First-principles data

crystal  space group  functional  volume per atom [Å³ per atom]
cubic TiPdZn$_{2}$ intermetallic  F-43m  DFT-PBEsol  14.2
NiPdZn10  Imm2  DFT-HSE06  14.0
hexagonal Mg$_{6}$ZnInGa intermetallic  P-62c  DFT (LDA)  19.5
monoclinic cesium barium iodide Cs$_{2}$BaI$_{4}$  C2/m  DFT-HSE06  54.8
orthorhombic lanthanum nickel germanide La$_{3}$Ni$_{2}$Ge$_{2}$  Immm  DFT-PBEsol  22.8
triclinic KInIBr$_{2}$  P1  DFT-HSE06  40.1
rhombohedral tantalum ruthenium cobalt silicide Ta$_{2}$RuCoSi$_{2}$  R-3m  DFT-PBEsol  15.9
hexagonal CaAgBi intermetallic  P6$_{3}$mc  PET-OMAD-S (machine-learned potential)  25.6
orthorhombic Mn$_{4}$Pd$_{3}$Ni intermetallic  Fmmm  DFT-r2SCAN  14.4
tetragonal Mg$_{2}$Zn$_{3}$S$_{4}$Se  I-4m2  PET-MAD-S 1.6 (machine-learned potential)  21.4
orthorhombic Li$_{6}$AsBi  Amm2  DFT-PBEsol  18.1
monoclinic Co$_{2}$Ni$_{3}$Cu$_{2}$ intermetallic  Cm  DFT-PBEsol  10.6